Computed values

matlockite (PbFCl) (P4/nmm) by DFT (PBE) → lowest Γ-point phonon frequency excluding acoustic modes (imaginary reported as negative) 36.22 cm⁻¹, one-third of the trace of the high-frequency dielectric tensor 4.521, orientationally averaged refractive index in the long-wavelength limit 2.126, optical birefringence (extraordinary minus ordinary) -0.133; vs lab value: refractive index 2.1 (matlockite, at 589 nm)
La$_{2}$YAl$_{3}$O$_{9}$ (Cmmm), (001) biaxial strain, ε = +1% by DFT (PBE) (remark: doubtful) → directionally averaged hole effective mass (harmonic mean) 0.873 mₑ
Ni4GeSi3 (Pm), +1% biaxial strain in the (001) plane by DFT (PBE) → lattice constant a 5.309 Å, cell parameter along the b axis 3.399 Å, c-axis lattice parameter 5.649 Å, density ρ 6.381 g cm⁻³, mean nearest-neighbor separation 2.312 Å, shortest Ni–neighbor distance in the first coordination shell 2.288 Å
CaCN$_{2}$ (calcium cyanamide) (R$\bar{3}$m) by SCAN → directionally averaged hole effective mass (harmonic mean) 0.860 mₑ